SOGGA gives rhombohedral RhCo4 (#166) an average DOS within approximately ±0.2 eV of the Fermi level of 1.263 states/eV per atom, a spin polarization ratio near the Fermi energy of -51.43 % and a max. atomic spin moment ms of 1.788 μ_B.
r2SCAN gives a Ga-on-As substitution (GaAs) (site 1 of 3) in orthorhombic CuGe3As4 (#31) (1-in-16 replacement) a substitution energy E_sub of -0.34 eV.
PBEsol gives the (11-20) surface of SrCaNCl (R3m) (11.2 Å film) a valence band maximum below the vacuum level of 2.75 eV.
PET-OMat-S (machine-learned potential) gives orthorhombic ordered Sn0.5Ge0.5 (#51) an E_form of 0.06 eV per atom.